| Formula | Functional | Remark | hop frequency per pathway in the easiest direction at 25 °C [s⁻¹] | hop frequency per pathway in the easiest direction at 100 °C [s⁻¹] | hop frequency per pathway in the easiest direction at 250 °C [s⁻¹] | hop frequency per pathway in the easiest direction at 400 °C [s⁻¹] |
|---|---|---|---|---|---|---|
| single Pt adatom on Ni(111) with both in-plane lattice constants reduced by 1.5% | transition-state theory on RPBE | not checked against measurements; only a scale, as the barrier is under 3 kT | 7.9e+10 | 1.4e+11 | 2.8e+11 | 4e+11 |